W GB diffusion in fcc Ir (along the Σ3(111)[1-10] STGB); RPBE (remark: the same calculation in r2SCAN missed its lab check); total activation energy for diffusion along [1-10]: 3.87 eV; total activation energy for diffusion along [11-2]: 3.87 eV; activation energy difference relative to bulk diffusion, along the easiest direction: -0.71 eV; minimum Qgb plus segregation energy, relative to lattice diffusion: -0.78 eV
Ta diffusion along the Σ3 (111)[1-10] symmetric tilt grain boundary in bcc Mo; RPBE (remark: the same calculation in r2SCAN missed its lab check); total activation energy for diffusion along [1-10]: 2.16 eV; total activation energy for diffusion along [11-2]: 2.16 eV; activation energy difference relative to bulk diffusion, along the easiest direction: -1.86 eV; minimum Qgb plus segregation energy, relative to lattice diffusion: -1.84 eV
Pt hopping along the Cu/TiN coincidence interface (Cu(111) ∥ TiN(111), Ti-terminated), 4:3 supercell match, relative rotation 30°, with the strain (-2.4% and -2.4%) applied to TiN; RPBE (remark: the same calculation in r2SCAN missed its lab check; an idealized interface); total activation energy for diffusion along [-101]: 1.44 eV; total activation energy for diffusion along [1-21]: 1.44 eV; activation energy difference relative to bulk diffusion, along the easiest direction: -0.61 eV; minimum Qgb plus segregation energy, relative to lattice diffusion: -1.08 eV
Te diffusion in bulk fcc Rh; r²SCAN (remark: this method missed its lab check); sum of migration energy and any defect formation energy: 3.14 eV
In diffusion along the (10-11)[1-210] symmetric tilt grain boundary in hcp Ru; PBEsol (remark: the same calculation in r2SCAN missed its lab check); total activation energy for diffusion along [1-210]: 3.75 eV; total activation energy for diffusion along [10-1-2]: 4.54 eV; activation energy difference relative to bulk diffusion, along the easiest direction: -1.29 eV; minimum Qgb plus segregation energy, relative to lattice diffusion: -1.65 eV
GB diffusion of Cl in fcc Cu, Σ9 (221)[1-10] symmetric tilt boundary; PBEsol (remark: the same calculation in r2SCAN missed its lab check); total activation energy for diffusion along [1-10]: 0.63 eV; total activation energy for diffusion along [11-4]: 0.85 eV